DFT results

Compound  Symmetry  System  Method  Remark  Result
elementary step W(CH3)(CH)* + * → W(CH)* + CH3* on W(110)  -  -  rev-vdW-DF2  -  breaking W-C bond distance at the TS 2.93 Å; ν_imag of the transition state (magnitude, slab frozen) 140 cm^-1; net Bader charge on the adsorbate in the activated complex -1.32 e; ΔE_ZPE‡ for the forward reaction -0.01 eV
amorphous oxide with a metal composition of In:Ga:Zn = 5:1:6  -  O atom (bonded to 1 In, 1 Ga and 2 Zn; 2.13 Å from the defect) at an O vacancy holding two H (charge +2; as one H on metal and a hydroxyl; the missing O was bonded to 4 Zn; nearest metals Zn at 1.9 Å, Zn at 1.9 Å, Zn at 2.0 Å, Zn at 2.0 Å and Ga at 3.6 Å)  LAK on r²SCAN geometries  such values missed their lab check; a learned potential made the glass  C_Q(¹⁷O) -2.62 MHz
CH2CCH* → CH2CC* + H* on the Al-terminated Ni2Al3(10-11) surface  -  -  r²SCAN+rVV10//rev-vdW-DF2  the same calculation in rev-vdW-DF2 missed its lab check  Ea from the adsorbed reactant 1.62 eV
InN (P63mc) with S on 1.39% of the N sites (4.5×10²⁰ cm⁻³)  -  periodic array of neutral dopants, at the undoped r2SCAN lattice, no spin-orbit coupling  TASK on r²SCAN geometries  the same calculation in HSE06 missed its lab check  absorption-edge blueshift of the pristine host in the rigid-band approximation (RBA) at equivalent electron doping 1.279 eV; optical effective mass of the undoped host in the rigid-band approximation at the same electron concentration 0.308 mₑ; rigid-band unscreened plasma energy of the pristine host at equal electron density 1.41 eV
RhSi  P213  free-standing 0.44 nm diameter [110] nanowire, 8 atoms per repeat, as Rh4Si4, 300 K, current along the wire  PBEsol + non-self-consistent spin-orbit coupling on rescaled r²SCAN geometries  not checked against measurements; partly reconstructed from the ideal cut; run without spin, though it may be magnetic  ballistic conductance for a Fermi level shift of -0.1 eV 1.55 G₀
4H-SiC  -  pair made of Al substituting for Si and Si on the C site, on the quasi-cubic site of C and the quasi-cubic site of Si, net spin 1 μB at charge 0 and 0 μB at charge -1  HISS  the pair isn't bound at some charges; from an extrapolated curve; such barriers missed their lab check, and real ones can be far lower  classical barrier for hole capture at charge state -1 (configuration-coordinate diagram) 1.19 eV
zincblende BP  F-43m  As substituting for B, charge-neutral  PBEsol (partly with r²SCAN force constants) + T-matrix  not checked against measurements; rough, as its electronic state depends on the k-points  first (lowest) phonon-scattering resonance frequency, from phase shifts, whether sharp or broad 3.3 THz
amorphous oxide with a metal composition of In:Ga:Zn = 2:3:1  -  O atom (bonded to 2 In and 1 Zn; 2.88 Å from the defect) at an O vacancy (charge +2; the missing O was bonded to 2 Ga and 1 Zn; nearest metals Ga at 2.0 Å, Zn at 2.1 Å, Zn at 2.7 Å, Ga at 3.2 Å and Ga at 3.2 Å)  HSE06 on r²SCAN geometries  such values missed their lab check; a learned potential made the glass; includes a lasting rearrangement of the glass  C_Q(¹⁷O) 6.72 MHz
zincblende InP  -  pair made of Se substituting for P and a H interstitial defect, charge state 0, C_3v symmetry  HSE06 at r²SCAN's lattice  -  H–In bond length at the defect (64-site supercell, single k-point) 1.879 Å
an adlayer of atomic F on Al/Ru-terminated RuAl(110)  -  1.01 nm² cell  r²SCAN+rVV10//rev-vdW-DF2  not checked against measurements; at best metastable in rev-vdW-DF2; the slab's lower magnetic state isn't used  E_form per adsorbate (mean, 11.8 nm⁻², F2(g) reference) -3.76 eV
missing O atom near the interface of noncrystalline SiO2 with the β-Ga2O3(010) surface  -  3.7 Å into β-Ga2O3 from interface 1, site bonded to 3 Ga  HSE06  one site in one model; this method missed its lab check  (+2/0) charge-state transition level above the valence-band edge of β-Ga2O3 3.08 eV; transition level below conduction band of β-Ga2O3 (+2/0) 1.11 eV; thermodynamic transition level ε(+2/0) relative to the valence band maximum of amorphous SiO2 3.55 eV; E_CBM(a-SiO2) − ε(+2/0) 3.92 eV
strontium and germanium co-doped zinc blende AlN, 8.33 at.% Sr and 8.33 at.% Ge on the cation sublattice  -  unstressed, disorder represented by a single Al40Sr4Ge4N48 quasirandom cell  r²SCAN+rVV10  -  effective number of nearest neighbors of Al 3.9; average first-shell bond length of Al 1.900 Å; effective number of nearest neighbors of Ge 3.9; average first-shell bond length of Ge 1.891 Å; effective number of nearest neighbors of Sr 4.0; average first-shell bond length of Sr 2.351 Å
single In adatom at a close-packed step on the Cu(100) surface  -  -  PBEsol  -  adsorption energy difference between the foot of the step and the terrace (step minus terrace, negative if the step is favored) -0.387 eV
a-Ga2O3  -  one Ar atom  transition-state theory on r²SCAN on r²SCAN+rVV10 geometries  not checked against measurements; a learned potential made the glass; uncertain by an order of magnitude or more; a real film may be far more permeable; in some cells a lower path may be missing, or the top is approximate, as no saddle converged, or one of the path's saddles is unconfirmed, so the barrier may be too low, or what the saddle joins is unconfirmed  common logarithm of the infinite-dilution permeability in mol m⁻¹ s⁻¹ Pa⁻¹ at T = 25 °C (median of 5 supercells) -89.0; common logarithm of the infinite-dilution permeability in mol m⁻¹ s⁻¹ Pa⁻¹ at T = 200 °C (median of 5 supercells) -61.4; common logarithm of the infinite-dilution permeability in mol m⁻¹ s⁻¹ Pa⁻¹ at T = 400 °C (median of 5 supercells) -47.4
In-Zn-O in the amorphous phase (In:Zn at. ratio 1:2)  -  O atom (neighbours Zn at 1.97 Å (which has 4 O), Zn at 1.99 Å (5 O), Zn at 2.11 Å (4 O), In at 2.15 Å (6 O)), pristine, quenched model 5, 1 eV broadening, energies calibrated against the measured ZnO peak  r²SCAN with a full core hole  not checked against measurements; a learned potential made the glass  O K-edge XANES peak height (absolute cross section, peak 1 of 2) 0.98 Mb; O K-edge absorption cross section at the 2nd of 2 peaks 0.95 Mb
In-Zn-O in the amorphous phase (In:Zn at. ratio 1:3)  -  In atom (bonded to 6 O; 3.05 Å from the defect) at interstitial H (charge -1; as a hydroxyl; nearest metals In at 2.4 Å, In at 2.5 Å, Zn at 2.6 Å, Zn at 2.8 Å and In at 3.0 Å)  HSE06 on r²SCAN geometries  such values missed their lab check, which had only other elements; a learned potential made the glass; it may ionize in a larger cell; metals trap two of the electrons, and in HSE06 such forms are almost never as stable as charge +1  nuclear quadrupole interaction constant C_Q(¹¹⁵In) 211 MHz
initially clean TiN(100) with 11.2 O atoms added per nm²  -  recoil ejection of O from the surface, oxygen at the very top of the slab, attached through 2 O–Ti bonds, recoiling perpendicularly outward, 0 K, 0.71 nm² cell  r²SCAN+rVV10 on r²SCAN geometries  not checked against measurements  energy cost of removing a neutral oxygen atom with all atomic positions fixed 8.69 eV
one H2 molecule on defect-free suspended single-layer 1H-MoS2  -  -  RPBE-D3(0) on r²SCAN+rVV10 geometries  r2SCAN+rVV10 missed its lab check on the few such cases measured  E(physisorbed system) − E(clean surface) − E(free adsorbate) -0.057 eV
a-Sn-Zn-O (Sn:Zn = 1:1) containing an H_i defect  -  charge state -1, H bonded to Zn (1.72 Å) and Sn (1.92 Å), closest O 2.46 Å away from H  r2SCAN  a learned potential made the glass; this method's wavenumbers just missed their lab check  highest hydrogen mode frequency, harmonic 1511 cm^-1; Bader charge of the hydrogen atom -0.46 e
MoSi2  I4/mmm  Pd diffusion by exchange with a vacancy, Mo-site species + V_Mo pair, chemical-potential range cut off by elemental precipitation or spontaneous vacancies, stability against other compounds not imposed  optB86b-vdW on r²SCAN geometries  the same calculation in r2SCAN missed its lab check; may not be converged with the cell's size; an upper bound; diffusion in real samples may be far faster  activation energy of diffusion with equilibrium vacancies, Mo-rich 9.24 eV; activation energy of diffusion with equilibrium vacancies, Si-rich 7.87 eV
a Si dangling bond (backed by three Si) with P in place of the Si near the interface of HfSiO4 on Si(001)  -  0.6 Å into the Si from interface 2, the lower (001) face of Si against HfSiO4  r2SCAN  one site in one model; not checked against measurements  passivation reaction energy (negative if exothermic) exchanging atoms with black P and Si (Fermi level at mid-gap of Si) -1.38 eV
cassiterite (SnO2)  -  Hg substituting for Sn, charge +1, spin 1/2, about C2h symmetry, nucleus: Sn with 6 O at 2.03 to 2.09 Å, 2.03 Å from the atom with the most spin, mean of 2 alike  PBEsol on HSE06 geometries  the isotropic part lacks core polarization  isotropic ¹¹⁹Sn hyperfine coupling constant A_iso 125 MHz; ¹¹⁹Sn dipolar hyperfine coupling T (A∥ = a_iso + 2T) -2.87 MHz
shorted metal-ferroelectric-metal structure of Pca2_1 ZrO2(001) with W(110) as top and bottom electrodes  -  8 cation monolayers, bcc W strained onto the film, atomically abrupt single-domain film, P referred to the centrosymmetric cubic fluorite structure, at the upper interface 1/2 O removed and 1/2 F added per outermost cation, P pointing to the upper interface  LDA on r²SCAN+rVV10 geometries  the same calculation in HSE06 missed its lab check  electron SBH at the interface on the tail side of the polarization vector 1.27 eV; electron injection barrier at the electrode to which the polarization points 1.22 eV; hole barrier height for polarization directed away from the interface 2.54 eV; hole barrier height for polarization directed toward the interface 2.59 eV
amorphous oxide with a metal composition of In:Ga:Zn = 1:3:6  -  Zn atom (bonded to 4 O; 3.34 Å from the defect) at an O vacancy with one H 3.6 Å away (charge -1; as H on metal; the missing O was bonded to 4 Zn; the metals nearest to the vacant site are Zn at 1.6 Å, In at 1.6 Å, Zn at 1.9 Å, Zn at 3.3 Å and Zn at 3.5 Å)  r2SCAN  not checked against measurements; a learned potential made the glass; metals trap two of the electrons, and in HSE06 such forms are almost never as stable as charge +1; without the cell's charged background, about 0.2 eV higher per unit of positive charge; with the core hole its sign may differ  Zn 1s XPS binding energy shift (initial-state approximation) referenced to the mean of all Zn sites in the defect-free film -0.35 eV; initial-state zinc 1s core-electron binding energy minus that of the same atom without the defect -0.05 eV